We ran PBEsol+SOC on monoclinic TiMo₂VTe₈ (Pm) ((001) plane strained biaxially by -3.6%) and found that its theoretical energy band gap is 0.00 eV. We ran DFT-PBE on YSc2AlN4 (R3m) and found that its theoretical energy band gap is 0.24 eV.